{"formula": "hexagonal La2O3", "sg": "P-3m1", "case": "point defect Sb_La, charge +1, spin 1/2, about C3v symmetry, nucleus: La with 7 O at 2.40 to 2.75 Å, 5.65 Å from the atom with the most spin, mean of 3 alike", "xc": "r2SCAN on HSE06 geometries", "remark": "this charge is never the stable one; the isotropic part lacks core polarization", "isotropic ¹³⁹La hyperfine coupling a [MHz]": 13.0, "axial ¹³⁹La hyperfine coupling b (A∥ = a + 2b) [MHz]": 1.93}